Computed values

r²SCAN+rVV10 run on Co5Si10Bi2 in P-3m1, NSP calculation finished: E_form = -0.33 eV per atom
r²SCAN run on Si3O4 in C2 finished: E_form = -2.55 eV per atom
r²SCAN run on NaCaYTe3 in P3m1 finished: E_form = -1.65 eV per atom
HSE06 run on ZnGe(NH3)2(NH)S2 in R3 finished: E_form = -0.40 eV per atom
r²SCAN run on TaMoMn2 in Fm-3m finished: E_form = 0.13 eV per atom
r²SCAN+rVV10 run on Zn2CrS4 in P2_1/m finished: E_form = -0.88 eV per atom
vdW-DF-cx run on BaAuBi in F-43m finished: E_form = -0.68 eV per atom
r²SCAN+rVV10 run on Cu2SnTaTe5 in P1 finished: E_form = -0.19 eV per atom